orthorhombic Sr$_2$Sn (space group Pnma), temperature: 300, carriers: electrons, doping: 19 by r2SCAN -> ħω_po 15 meV, longitudinal elastic constant supplied to AMSET 48 GPa